When the reaction C2* → 2 C* on CoSi2(111) is calculated with non-spin-polarized r2SCAN+rVV10//rev-vdW-DF2 (remark: the same calculation in rev-vdW-DF2 missed its lab check; these minima needn't be the lowest), the forward barrier height from the neighbouring reactant-side minimum to the transition state is 1.920 eV and the barrier of the reverse reaction from the nearest minimum on the product side of the transition state is -0.006 eV.
We ran r2SCAN+rVV10 on antipolar orthorhombic (Pbca) ZrO2 doped with 3.12 cat.% Ca, charge-compensated by oxygen vacancies on 1.56% of the O sites (clamped to the polar phase's (001) plane at +3% biaxial strain, in its own lowest orientation, one quasi-random Zr31CaO63 cell) (remark: not checked against measurements) and found that its computed band gap E_g (counting any defect levels) is 4.2 eV.
We ran LDA on r2SCAN geometries on 1/3[20-2-1](01-12) slip in gallium oxide (R-3c) (between atomic planes 1.43 Å apart) (remark: not checked against measurements; the true top may lie between two points) and found that its unstable stacking fault energy γ_usf with in-plane relaxation also allowed is 4032 mJ/m².
We ran LAK on r2SCAN geometries on a Zn atom (bonded to 4 O; 2.60 Å from the defect) at interstitial H (charge -1; as a hydroxyl; nearest metals In at 2.4 Å, Zn at 2.6 Å, In at 2.8 Å, In at 2.8 Å and In at 3.1 Å) in amorphous phase of In-Ga-Zn-O with 4:1:1 cation stoichiometry (remark: such values missed their lab check; a learned potential made the glass; metals trap two of the electrons, and in HSE06 such forms are almost never as stable as charge +1; includes a lasting rearrangement of the glass) and found that its C_Q (e²qQ/h) of ⁶⁷Zn is 29.1 MHz.
We ran rev-vdW-DF2 on the surface reaction MoCl5_ads → MoCl4_ads + Cl_ads on single-crystal Mo(321) (remark: this method puts whole depositions too far uphill) and found that its surface reaction energy ΔE, each adsorbate in its own cell is -1.16 eV.
We ran transition-state theory on optB88-vdW//r2SCAN+rVV10 on (tert-butyl)phosphine adsorbed on model SiOCH: methylated a-SiO2, 2.8 Si-CH3 nm⁻², 1.4 OH nm⁻² (1.45 nm² cell) (remark: not checked against measurements; one patch of a glass that a learned potential made; the slab may have a lower form) and found that its activation energy of non-dissociative desorption at 250 °C (Arrhenius) is 0.70 eV, its log10 of the rate coefficient for molecular desorption in s⁻¹ at 150 °C is 8.3, its log10 of the rate coefficient for molecular desorption in s⁻¹ at 250 °C is 9.9, its log10 of the rate coefficient for molecular desorption in s⁻¹ at 350 °C is 11.0 and its log10 of the rate coefficient for molecular desorption in s⁻¹ at 450 °C is 11.7.
We ran rev-vdW-DF2//r2SCAN+rVV10 on benzotriazole adsorbed on bare Cu(111) (0.88 nm² cell) (remark: this method missed its lab check on desorption) and found that its adsorption energy of the intact molecule, negative when bound is -0.79 eV.
When gaseous NHF (name: fluorohydridonitrogen) is calculated with binary-encounter-Bethe (BEB) theory on Hartree-Fock orbitals with an ωB97M-V threshold (remark: not checked against measurements), the electron collisional ionisation rate coefficient in a Maxwellian plasma with kT_e = 2 eV is 1.6e-17 m³/s, the electron collisional ionisation rate coefficient in a Maxwellian plasma with kT_e = 3 eV is 1.9e-16 m³/s, the electron collisional ionisation rate coefficient in a Maxwellian plasma with kT_e = 5 eV is 1.8e-15 m³/s and the electron collisional ionisation rate coefficient in a Maxwellian plasma with kT_e = 10 eV is 1.3e-14 m³/s.
When the reaction HfCp(OMe)3 → Hf(C5H5)(OMe)2* + OMe* (HfCp(OMe)3 = (cyclopentadienyl)trimethoxohafnium) at a full inhibitor layer of acetic acid (bound by AcOH → C2H3O2* + ½ H2; 7.4 per nm²) on bare W(110) slab (1.48 nm² cell, gas at 10 Pa) is calculated with transition-state theory on optB88-vdW//r2SCAN+rVV10 (remark: not checked against measurements; from a constrained structure, not a true saddle; with estimated vibrations), the common logarithm of the forward reaction rate coefficient (per second, from the adsorbed state) at 250 °C is -59.5.
When a shorted capacitor of polar (Pca21) Hf0.5Zr0.5O2 (001) between NbN(110) electrodes (8 cation planes thick, ordered alloy, rock-salt NbN strained to fit the film, abrupt single-domain model, polarization counted from cubic fluorite, at the interface that the polarization points toward) is calculated with r2SCAN+rVV10 (remark: not checked against measurements; the film reconstructed here), the number of contacts from film Hf to electrode Nb, normalized by interface area is 13.9 per nm², the shortest Hf(film)–Nb(electrode) distance is 2.88 Å and the mean contact distance between the film's hafnium and the electrode's niobium atoms is 3.49 Å.
When a surface Ru atom (bonded to 9 Ru, and to Cl and Hf of the adsorbate; level with the adsorbate-free surface's top heavy atom) beside intact adsorbed HfCl4 on Ru(0001) (clean surface) (coverage 0.99 per nm²) is calculated with r2SCAN ΔSCF on r2SCAN+rVV10 geometries (remark: its lab check passed, but had no case like this), the Ru 3d5/2 core-level binding energy relative to E_F (calibrated against one experimental peak) is 279.75 eV, the Ru 3d5/2 BE shift from the substrate signal is -0.25 eV, the Ru 3d5/2 CLS in the initial-state approximation, relative to the substrate peak is -0.22 eV and the final-state (screening) contribution to the Ru 3d5/2 binding energy shift from the substrate line is -0.03 eV.
When (cyclopentadienyl)tris(dimethylamido)hafnium adsorbed on a full inhibitor layer of bis(dimethylamino)dimethylsilane (bound by SiMe2(NMe2)2 + H* → SiC4H12N* + C2H7N; 1.7 per nm²) on a-HfO2 with a surface OH coverage of 6.7 per nm² (1.19 nm² cell) is calculated with HSE06-D3(BJ)//r2SCAN+rVV10 (remark: not checked against measurements; one patch of a glass that a learned potential made), the adsorption energy of the intact molecule, negative when bound is -0.90 eV.
We ran HSE06 on r2SCAN geometries on an O atom (bonded to 3 In and 1 Ga; to 2 In and 1 Ga without the defect; 2.39 Å from the defect) at an O vacancy holding two H (charge 0; as two H on metals; the missing O was bonded to 2 In and 2 Ga; nearest metals Ga at 2.1 Å, In at 2.1 Å, Ga at 2.2 Å, In at 2.5 Å and Ga at 3.3 Å) in amorphous InGaO_x (In/Ga = 3/1) (remark: such values missed their lab check; a learned potential made the glass) and found that its ¹⁷O QCC (C_Q) is 2.39 MHz.
When interstitial H near the interface of amorphous HfO2 on amorphous InGa3Zn2O8 (6.0 Å into the amorphous HfO2 from interface 2, bonded to 1 O at charge +1, bonded to 2 Hf at charge -1) is calculated with TASK (remark: one site in one model; shallow levels aren't counted), the charge state stable throughout the band gap of amorphous InGa3Zn2O8 is 1 e.
We ran HISS on substitutional Re in silicon (net spin 1 μB at charge 0 and 0 μB at charge -1) (remark: such values missed their lab check) and found that its emission bandwidth at 0 K for electron capture by a center of charge 0 is 0.12 eV and its emission FWHM at 0 K for hole capture in charge state -1 is 0.12 eV.
We ran B2GP-PLYP-D3(BJ)//ωB97X-D3(BJ) on the gas-phase electron-impact dissociative ionization e + HfHCl → HfCl⁺ + H + 2e (remark: not checked against measurements) and found that its 0 K thermochemical limit for the reaction is 9.75 eV.
When interstitial O in nickel disilicide (Fm-3m) is calculated with RPBE + defect scattering theory (remark: not checked against measurements; the real crystal may never be dilute in its defects), the specific residual resistivity (dilute limit) is 21.0 μΩ cm per at.%.
We ran r²SCAN on 3C-SiC (F-43m) with N on 1.56% of the C sites (7.6×10²⁰ cm⁻³) (periodic array of neutral dopants, at the undoped r2SCAN lattice, no spin-orbit coupling) (remark: not checked against measurements) and found that its number of free electrons per dopant atom is 1.
When dissociation of adsorbed SiF2I into adsorbed SiF2 and an adsorbed I atom on Ni-terminated δ-Ni2Si(100) (axes b < a < c) is calculated with optB88-vdW//rev-vdW-DF2 (remark: not checked against measurements; a bond is so stretched that an adsorbate may be little more than its pieces), the surface reaction energy ΔE, each adsorbate in its own cell is -0.12 eV.
We ran ωB97M-V//r2SCAN+rVV10 on the reaction Ge-H* + SiMe3(NMe2) → Ge-NMe2* + SiHMe3 (SiMe3(NMe2) = (dimethylamino)trimethylsilane) on Ge(100)-(2×1), with one H on each dimer atom (1.28 nm² cell) (remark: r2SCAN+rVV10 missed its lab check on barriers) and found that its activation energy E_a referenced to the adsorbed state is 1.68 eV and its E_TS relative to the separated reactants is 1.15 eV.
When the gas-phase dissociative ionization e⁻ + InHI2 → InI2 + H⁺ + 2 e⁻ is calculated with B2GP-PLYP-D3(BJ)//ωB97X-D3(BJ) (remark: not checked against measurements), the 0 K thermochemical limit for the reaction is 16.11 eV.
When the surface reaction H2O_ads → OH_ads + H_ads on single-crystal Co(0001) is calculated with r2SCAN+rVV10//rev-vdW-DF2 (remark: not checked against measurements), the surface reaction energy ΔE, each adsorbate in its own cell is -0.96 eV.
We ran scalar-relativistic r2SCAN on a homonuclear pair of neutral tantalum atoms in isolation (lowest electronic state found, classical scattering by the repulsive part of the potential, Ta striking Ta at rest, by laboratory energy) (remark: not checked against measurements) and found that its nuclear stopping cross section at 200 eV is 491 eV Å², its nuclear stopping cross section at 600 eV is 1020 eV Å², its nuclear stopping cross section at 2000 eV is 2080 eV Å² and its nuclear stopping cross section at 6000 eV is 3740 eV Å².
When a neutral Ge atom on Si's site in Si(110) surface covered with adsorbed chlorine (1.25 nm² cell) is calculated with ωB97M-V//r2SCAN+rVV10 (remark: r2SCAN+rVV10 missed its lab check; includes the strain of a crowded layer), the segregation energy from the 6th layer to the outermost layer, negative when segregation is favoured is 0.37 eV, the segregation energy, 6th atomic layer → 2nd atomic layer (negative = favourable) is -0.03 eV, the E(layer 3) − E(layer 6) is 0.00 eV and the segregation energy to the 4th atomic layer from the 6th (negative = energetically favored) is 0.00 eV.